First-principles data

* Al4InN5 (I-4): DFT-r2SCAN (remark: doubtful) hole mass (harmonic mean over directions) 0.650 m_e
* WNbS2Se2 (Cm): r2SCAN+rVV10+SOC density of states within about 0.4 eV of the Fermi level 0.389 states/eV per atom
* Sn2SrTe3 (Immm), (010)-oriented surface, 9.6 Å thick film: r2SCAN+SOC calculated band gap 0.78 eV
* Ag3Al4 (R3): r2SCAN+SOC density of states within about 0.4 eV of the Fermi level 0.314 states/eV per atom
* MoCoNi2, (001) film, about 8 Å thick ({0001} on the underlying hexagonal axes): DFT-PBEsol work function 5.21 eV
* In2Ga3N5 (I-4m2), neutral Ga interstitial, 50-atom cell, from the pure elements: r2SCAN+D3(BJ) formation energy 5.82 eV
* Sc5AuAl4 (P4/mmm), (110) surface, 9.5 Å film: HSEsol (remark: doubtful: it includes the strain energy of another functional's geometry) surface energy 1.44 J/m2
* AlIn4P2Sb3 (Imm2), (010)-oriented surface, 6.6 Å thick film: DFT-r2SCAN surface energy 0.59 J/m2
* In2Se (indium(I) selenide) (P63/mmc): r2SCAN-L density of states within about 0.2 eV of the Fermi level 0.309 states/eV per atom
* D03 AlCu3, W dopant on a Cu site (next to 4 Al and 4 Cu), 1 in every 24 substituted: DFT-PBEsol density of states within about 0.4 eV of the Fermi level 0.369 states/eV per atom
* Sn2CuAu7Ag (Cm): DFT-PBEsol density of states within about 0.4 eV of the Fermi level 0.319 states/eV per atom
* SnHg2Sr3Ge (C2/c): LDA (VWN) (remark: doubtful: it includes the strain energy of another functional's geometry) energy of mixing from Sr3Hg2Sn2 and Sr3Hg2Ge2 in the Immm structure 9.642 meV/atom
* Ni5Pd2Co2 (C2/m): EAM (force field) elastic Debye temperature 363.1 K
* AlGa4As4Sb (R3m), (11-20)-oriented surface, 4.1 Å thick film: DFT-PBEsol electron affinity 3.75 eV
* Al2CuTi3 (P2/m): DFT-r2SCAN lattice constant a 4.847 Å, lattice constant b 5.519 Å, lattice constant c 6.887 Å
* TiTa2Si4Ge2 (P1): DFT-r2SCAN density 8.311 g/cm³, mean distance to the nearest neighbour 2.584 Å, lattice constant a 4.808 Å, lattice constant b 4.820 Å, lattice constant c 6.637 Å, mean distance from Ge to its 10 nearest neighbours 2.718 Å
* AlFe2Mo (Fm-3m), (110)-oriented surface, 10.2 Å thick film: PBEsol+SOC (remark: not the ground state) net magnetic moment 0.10 μB/atom
* In2S3 (Cmc21), sheet, 2 layers: HSEsol (remark: doubtful) hole mass (harmonic mean over directions) 1.772 m_e
* GeSe (germanium selenide), Al dopant on a Ge site in a sheet, doped with 6.25% aluminum: r2SCAN+rVV10 (remark: doubtful) electron affinity 3.51 eV
* HfTiMnRh (P4mm): DFT-PBEsol (remark: without LO-TO splitting) highest zone-center phonon frequency 322 cm-1
* CoNbGe (P63mc): MACE-MPA-0 (machine-learned potential) volume 14.6 Å³/atom
* Al2Ga4As5Sb (P1), Se dopant on an As site (site 2 of 5), 1 in every 10 substituted: DFT-HSE06 calculated widest gap near the Fermi level 1.049 eV, calculated gap between filled and empty levels 0.000 eV
* YGeS (I4/mmm), (100) surface, 5.6 Å film: vdW-DF3-opt2 (remark: doubtful) density of states within about 0.2 eV of the Fermi level 0.432 states/eV per atom
* AlGa4PSb4 (R3m), (11-20)-oriented surface, 4.2 Å thick film: DFT-HSE06 ionization energy 5.43 eV